First-principles data

Within TM, the (10-10) surface of WRu5 (space group No. 189) (film 8.2 angstroms in thickness) (remark: doubtful: it includes the strain energy of another functional's geometry) is found to have a specific surface energy of 3.89 J/m². The (110) surface of Ir3CuAl4 (space group P4/mmm) (6.3 Å film) was studied in MACE-MPA-0 (machine-learned potential), where its specific surface energy equals 1.70 J/m². Within PBEsol, the (010) surface of NbW3Mo6 (space group No. 11) (film 4.4 angstroms in thickness) is found to have a specific surface energy of 3.13 J/m². The (110) surface of Mg2YNi (space group Cmcm) (11.1 Å film) was studied in HSE06 (remark: doubtful: it includes the strain energy of another functional's geometry), where its specific surface energy equals 1.13 J/m². Within r2SCAN+rVV10, the (11-20) surface of Ni3GeSi (space group No. 187) (film 5.7 angstroms in thickness) is found to have a specific surface energy of 1.96 J/m². The (100) surface of YNiCuSi2 (space group I-4m2) (9.8 Å film) was studied in PET-OMat-S (machine-learned potential), where its specific surface energy equals 1.65 J/m². The (001) surface of FePTe (space group No. 14) (film 13.7 angstroms in thickness) was studied in r2SCAN, where its specific surface energy equals 1.13 J/m². The (110) surface of Mg2NiAg (space group Fm-3m) (11.1 Å film) was studied in r2SCAN, where its specific surface energy equals 1.11 J/m².